Calculated properties

Co2Ni7 in P-31m, No. 162 / r2SCAN / interband imaginary permittivity ε″ at 0.5 eV: 89 / interband imaginary permittivity ε″ at 0.75 eV: 49 / interband imaginary permittivity ε″ at 1 eV: 32 / interband imaginary permittivity ε″ at 1.25 eV: 28 / interband imaginary permittivity ε″ at 1.5 eV: 26 / interband imaginary permittivity ε″ at 2 eV: 22
BaRhZn2 in R-3m, No. 166 / r2SCAN / interband imaginary permittivity ε″ at 3 eV: 5.8 / interband imaginary permittivity ε″ at 5 eV: 4.5
Ba2Al7Si in P-4m2 / r2SCAN / interband imaginary permittivity ε″ at 0.5 eV: 31 / interband imaginary permittivity ε″ at 0.75 eV: 28 / interband imaginary permittivity ε″ at 1 eV: 24 / interband imaginary permittivity ε″ at 1.25 eV: 24 / interband imaginary permittivity ε″ at 1.5 eV: 26 / interband imaginary permittivity ε″ at 2 eV: 30
ordered Hf0.5Zr0.5Pd2Ga in P-6m2, No. 187 / r2SCAN / interband imaginary permittivity ε″ at 3 eV: 18 / interband imaginary permittivity ε″ at 5 eV: 9.8